Calculated properties

SiC (silicon carbide), chlorine diffusing interstitially, 4H, q = -1; RPA+ on r2SCAN's orbitals (remark: this method missed its lab check); migration barrier (within the (0 0 1) plane) 1.21 eV